Simulation summary

We ran MACE-MPA-0 (machine-learned potential) on Fe3CoPd4Ni4 (Pmm2) and found that its volume is 13 Å³/atom.